When Ag9Cu (Pmmm) is calculated with r²SCAN (remark: doubtful: the k-mesh, or the interpolation on it, may be too coarse), the lattice parameter a is 2.952 Å, the lattice parameter b is 3.828 Å and the c is 14.84 Å.
We ran PBEsol on IrCo<sub>2</sub>Ni<sub>8</sub> (C2/m) (-3% uniaxial strain along [010]) and found that its lattice parameter a is 12.82 Å, its lattice parameter b is 3.388 Å, its c is 5.612 Å, its crystallographic density D<sub>x</sub> is 11.00 g cm⁻³, its average nearest-neighbor distance ⟨d<sub>NN</sub>⟩ is 2.431 Å and its minimum distance from Ni to its nearest neighbors is 2.420 Å.
When HfZr<sub>2</sub>PtAu<sub>2</sub>Al<sub>3</sub> (Amm2) (-3% biaxial strain in the (001) plane) is calculated with r²SCAN, the lattice parameter a is 3.978 Å, the lattice parameter b is 11.32 Å, the c is 7.005 Å, the crystallographic density D<sub>x</sub> is 10.86 g cm⁻³, the average nearest-neighbor distance ⟨d<sub>NN</sub>⟩ is 2.638 Å and the minimum distance from Zr to its nearest neighbors is 2.776 Å.
We ran r²SCAN on ZrTiSi (P-62m) and found that its lattice parameter a is 7.026 Å, its c is 3.704 Å, its crystallographic density D<sub>x</sub> is 5.259 g cm⁻³ and its average nearest-neighbor distance ⟨d<sub>NN</sub>⟩ is 2.669 Å.
When HgZnO2 (R-3m) (-0.8% biaxial strain in the (10-10) plane) is calculated with HSE06 (remark: doubtful: a label or description may not fit the structure that was computed), the lattice parameter a is 3.254 Å, the c is 17.91 Å, the crystallographic density D<sub>x</sub> is 9.145 g cm⁻³, the average nearest-neighbor distance ⟨d<sub>NN</sub>⟩ is 2.003 Å, the minimum distance from Hg to its nearest neighbors is 1.962 Å and the maximum first-shell Hg–neighbour separation r<sub>max</sub> is 1.962 Å.
When MnFe<sub>4</sub>Al<sub>3</sub> (P4/mmm) (-2% uniaxial strain along [001]) is calculated with PBEsol, the lattice parameter a is 2.822 Å, the c is 11.16 Å, the crystallographic density D<sub>x</sub> is 6.711 g cm⁻³, the average nearest-neighbor distance ⟨d<sub>NN</sub>⟩ is 2.416 Å, the minimum distance from Fe to its nearest neighbors is 2.386 Å and the maximum first-shell Fe–neighbour separation r<sub>max</sub> is 2.866 Å.
When Mg4Ag3Ge (R-3m) is calculated with r²SCAN, the lattice parameter a is 4.664 Å, the c is 23.13 Å, the crystallographic density D<sub>x</sub> is 5.640 g cm⁻³ and the average nearest-neighbor distance ⟨d<sub>NN</sub>⟩ is 2.830 Å.
When UCo<sub>4</sub>B (P6/mmm) is calculated with PBEsol (remark: doubtful), the lattice parameter a is 4.799 Å, the c is 6.851 Å, the crystallographic density D<sub>x</sub> is 11.78 g cm⁻³ and the average nearest-neighbor distance ⟨d<sub>NN</sub>⟩ is 2.203 Å.